DFT results

Compound & Symmetry & Functional & ¹²¹Sb isomer shift [mm/s] \\
\hline
FeTiSbO6 & No. 102 & r²SCAN+rVV10, calibrated & 8.25 \\
half-Heusler TmPtSb & - & r²SCAN, calibrated & 1.69 \\
Li4Co3Sn3Sb2O16 & No. 8 & r²SCAN+rVV10, calibrated & 7.20 \\